the reaction BC* → B* + C* on Ir(211) by rev-vdW-DF2 → B-C bond length in the transition state (breaking bond) 2.50 Å, imaginary frequency of the transition state (magnitude, rigid slab) 169 cm^-1, Q$_{ads}$^TS (Bader, net) -0.02 e, zero-point energy contribution to the forward activation barrier -0.03 eV
the reaction BC* → B* + C* on Ni-terminated δ-Ni2Si(100) (axes b < a < c) by rev-vdW-DF2 → B-C bond length in the transition state (breaking bond) 2.10 Å, imaginary frequency of the transition state (magnitude, rigid slab) 213 cm^-1, Q$_{ads}$^TS (Bader, net) -1.36 e, zero-point energy contribution to the forward activation barrier -0.06 eV
reaction BC* → B* + C* on Si-terminated C54-TiSi2(111) by rev-vdW-DF2 (remark: the saddle has no imaginary mode on a rigid slab; the surface itself rearranges) → B-C bond length in the transition state (breaking bond) 2.31 Å, Q$_{ads}$^TS (Bader, net) -3.58 e, zero-point energy contribution to the forward activation barrier -0.04 eV